| Crystal | Symmetry | System | Functional | Remark | Isotropic ⁸⁹Y hyperfine coupling a [MHz] | Axial ⁸⁹Y hyperfine coupling b (A∥ = a + 2b) [MHz] |
|---|---|---|---|---|---|---|
| 2H-AlN | - | Y<sub>Al</sub>-Hf<sub>Al</sub>, charge 0, spin 1/2, about C1 symmetry, nucleus: Y with 5 N at 2.16 to 2.99 Å, part of the defect, 3.1 Å from the atom with the most spin | r²SCAN on HSE06 geometries | hardly checked against measurements for such a metal; the isotropic part lacks core polarization | -21.5 | -11.4 |
| cubic Y<sub>2</sub>O<sub>3</sub> | - | v<sub>Y</sub>-v<sub>O</sub>, charge -2, spin 1/2, on the Y site with 6 O at a mean 2.28 Å, about C1 symmetry, nucleus: Y with 5 O at 2.20 to 2.35 Å, with the most spin | PBEsol on HSE06 geometries | hardly checked against measurements for such a metal; the orbital term is left out, and may be large; the isotropic part lacks core polarization | -102 | -4.90 |
| alpha-Al<sub>2</sub>O<sub>3</sub> | R-3c | Y<sub>Al</sub>-C<sub>O</sub>, charge +1, spin 1/2, about C1 symmetry, nucleus: Y with 6 O at 2.06 to 3.06 Å and 1 C at 2.49 Å, part of the defect, 2.49 Å from the atom with the most spin | r²SCAN on HSE06 geometries | a lower, rearranged state exists; the isotropic part lacks core polarization | -22.6 | -4.73 |